Calculated properties

Compound	Space group	Case	Theory	Remark	Result
ScNi4Cd	F-43m	on the lattice of ScNi4Zn	WC	-	D(E) averaged from about 0.2 eV below to about 0.2 eV above E_F 0.657 states/eV per atom
Hf3SSeTe4	P3m1	-	r²SCAN+rVV10	-	D(E) averaged from about 0.2 eV below to about 0.2 eV above E_F 0.142 states/eV per atom; G_H 21.20 GPa; polycrystalline Young's modulus (Hill) 51.40 GPa; C11 96.29 GPa; C12 18.49 GPa; C13 9.48 GPa
YFe2GeSi	I4mm	+0.75% biaxial strain in the (001) plane	mBEEF	doubtful: it relaxed to a cell whose proportions differ from the given one's by over 8%	D(E) averaged from about 0.2 eV below to about 0.2 eV above E_F 0.306 states/eV per atom; spin polarisation near the Fermi level 5.89 %; max. atomic spin moment m_s 2.609 Bohr magnetons; strain energy per atom 0.711 meV per atom; average in-plane stress (tensile positive) 1.490 GPa
ReAlB4	P6/mmm	-	GGA-PBEsol	-	D(E) averaged from about 0.2 eV below to about 0.2 eV above E_F 0.334 states/eV per atom; G_H 107.5 GPa; polycrystalline Young's modulus (Hill) 282.7 GPa; C11 569.7 GPa; C12 198.7 GPa; C13 76.34 GPa
AlPt2In	Cmcm	on the lattice of MgPt2In	GGA-PBEsol	-	D(E) averaged from about 0.2 eV below to about 0.2 eV above E_F 0.375 states/eV per atom
Ir2AuZn3	Cmmm	-	r²SCAN	-	D(E) averaged from about 0.2 eV below to about 0.2 eV above E_F 0.181 states/eV per atom
Y2ZnNiB2N2	P-4m2	-	r²SCAN	-	D(E) averaged from about 0.2 eV below to about 0.2 eV above E_F 0.318 states/eV per atom
LaRhP	I41md	-	GGA-PBEsol	-	D(E) averaged from about 0.2 eV below to about 0.2 eV above E_F 0.556 states/eV per atom
Ag2ZnIn	R3m	-	WC	-	D(E) averaged from about 0.2 eV below to about 0.2 eV above E_F 0.315 states/eV per atom; average band velocity magnitude at E_F 11.06 10⁵ m/s
CaCuSb	P63/mmc	on the lattice of CaCuAs	r²SCAN+D3(BJ)	-	D(E) averaged from about 0.2 eV below to about 0.2 eV above E_F 0.193 states/eV per atom
MoV2S6	R-3	-	r²SCAN-L	-	D(E) averaged from about 0.2 eV below to about 0.2 eV above E_F 0.647 states/eV per atom
Ir2CoNi	C2/m	-0.75% uniaxial strain along [100]	N12	-	D(E) averaged from about 0.2 eV below to about 0.2 eV above E_F 1.487 states/eV per atom; average band velocity magnitude at E_F 3.041 10⁵ m/s; spin polarisation near the Fermi level -12.94 %; max. atomic spin moment m_s 1.285 Bohr magnetons; strain energy per atom 1.023 meV per atom; uniaxial stress σ (positive in tension) -3.215 GPa
MoRuIrO6	P3m1	+0.5% biaxial strain in the (0001) plane	LDA	-	D(E) averaged from about 0.2 eV below to about 0.2 eV above E_F 0.309 states/eV per atom; spin polarisation near the Fermi level -12.57 %; max. atomic spin moment m_s 1.494 Bohr magnetons
La3SnN	Imm2	-	BLYP	doubtful: it relaxed to a cell whose proportions differ from the given one's by over 8%	D(E) averaged from about 0.2 eV below to about 0.2 eV above E_F 0.846 states/eV per atom
VFe2Ga	Fm-3m	-	GGA-PBEsol	-	D(E) averaged from about 0.2 eV below to about 0.2 eV above E_F 0.154 states/eV per atom; average band velocity magnitude at E_F 2.158 10⁵ m/s; G_H 133.3 GPa; polycrystalline Young's modulus (Hill) 339.2 GPa; C11 412.6 GPa; C12 165.9 GPa
AgAuIn2	Amm2	on the lattice of AgZnIn2	r²SCAN+SOC	-	D(E) averaged from about 0.2 eV below to about 0.2 eV above E_F 0.330 states/eV per atom
CaScAg2Pb2	P-3m1	on the lattice of CaScCu2Pb2	r²SCAN	-	D(E) averaged from about 0.2 eV below to about 0.2 eV above E_F 0.352 states/eV per atom
TaAl	P-6m2	-	LDA	-	D(E) averaged from about 0.2 eV below to about 0.2 eV above E_F 0.510 states/eV per atom; average band velocity magnitude at E_F 5.800 10⁵ m/s; G_H 92.12 GPa; polycrystalline Young's modulus (Hill) 233.9 GPa; C11 283.1 GPa; C12 141.5 GPa
indium monotelluride	Fm-3m	-1.2% biaxial strain in the (111) plane	r²SCAN	-	D(E) averaged from about 0.2 eV below to about 0.2 eV above E_F 0.470 states/eV per atom; average band velocity magnitude at E_F 9.618 10⁵ m/s; strain energy per atom 1.832 meV per atom; average in-plane stress (tensile positive) -0.810 GPa
Nb2CoIr3	R-3m	-	HSE	doubtful: the cell isn't fully relaxed	D(E) averaged from about 0.2 eV below to about 0.2 eV above E_F 0.612 states/eV per atom; spin polarisation near the Fermi level 5.95 %; max. atomic spin moment m_s 2.093 Bohr magnetons
Rh2NiAl	P4/mmm	-	PBEsol+SOC	-	D(E) averaged from about 0.2 eV below to about 0.2 eV above E_F 0.976 states/eV per atom
PtTe	R-3m	-1.2% uniaxial strain along [1-100]	r²SCAN+D3(BJ)	-	D(E) averaged from about 0.2 eV below to about 0.2 eV above E_F 0.443 states/eV per atom; average band velocity magnitude at E_F 8.266 10⁵ m/s; strain energy per atom 0.875 meV per atom; uniaxial stress σ (positive in tension) -1.042 GPa
anti-NiAs-type niobium nitride	-	+1% biaxial strain in the (11-20) plane	GGA-PBEsol	-	D(E) averaged from about 0.2 eV below to about 0.2 eV above E_F 0.206 states/eV per atom; average band velocity magnitude at E_F 4.515 10⁵ m/s; strain energy per atom 4.438 meV per atom; average in-plane stress (tensile positive) 6.706 GPa
NbFePt2	P4/mmm	-	r²SCAN+rVV10	-	D(E) averaged from about 0.2 eV below to about 0.2 eV above E_F 0.812 states/eV per atom; average band velocity magnitude at E_F 2.626 10⁵ m/s; spin polarisation near the Fermi level -2.66 %; max. atomic spin moment m_s 2.503 Bohr magnetons